First-principles data

When hexagonal Pd2Si (palladium silicide) (No. 194) (at 5 GPa) is calculated with TPSS, the density of states within about 0.2 eV of the Fermi level is 0.435 states/eV per atom.